First-principles data

[RPBE + dilute-defect thermodynamics] hexagonal Ti5Si3 in P63/mcm, #193, 0.2 atomic percent excess titanium (remark: the same calculation in r2SCAN missed its lab check on diffusion in compounds; a lower path may exist): total effective activation energy Qc for diffusion parallel to the c axis by the Si antisite/vacancy defect pair at 300 °C, sum of formation and migration terms = 9.32 eV
[r2SCAN + dilute-defect thermodynamics] Pd2Si in P-62m, 0.2 at.% excess Pd (remark: this method missed its lab check on diffusion in compounds; a lower path may exist; the crystal distorts easily, so it may depend on the cell): total effective activation energy Qc for diffusion parallel to the c axis by the Si antisite/vacancy defect pair at 300 °C, sum of formation and migration terms = 5.81 eV
[RPBE + dilute-defect thermodynamics] Zr2Si in I4/mcm, 0.2 at.% excess Zr (remark: the same calculation in r2SCAN missed its lab check on diffusion in compounds; a lower path may exist): total effective activation energy Qc for diffusion parallel to the c axis by the Si antisite/vacancy defect pair at 300 °C, sum of formation and migration terms = 10.76 eV
[PBEsol + dilute-defect thermodynamics] cubic RuSi in Pm-3m, #221, 0.2 atomic percent excess ruthenium (remark: the same calculation in r2SCAN missed its lab check on diffusion in compounds; may depend on the cell's size): Q_eff (300 °C, Si antisite-vacancy pair, formation + migration) = 8.77 eV
[r2SCAN + dilute-defect thermodynamics] ZrSi2 in Cmcm, 0.2 at.% excess Zr (remark: this method missed its lab check on diffusion in compounds; a lower path may exist): Q_eff ∥ b (300 °C, Si antisite-vacancy pair, formation + migration) = 13.21 eV, Q_eff ∥ b (300 °C, Zr antisite-vacancy pair, formation + migration) = 2.51 eV, Q_eff for Zr interstitial-mediated diffusion, ∥ b, 300 °C (E_f + Em) = 8.38 eV
[PBEsol + dilute-defect thermodynamics] orthorhombic HfSi in Pnma, #62, 0.2 atomic percent excess silicon (remark: the same calculation in r2SCAN missed its lab check on diffusion in compounds; a lower path may exist): Q_eff ∥ b (300 °C, Si antisite-vacancy pair, formation + migration) = 3.47 eV, Q_eff for Hf interstitial-mediated diffusion, ∥ b, 300 °C (E_f + Em) = 10.87 eV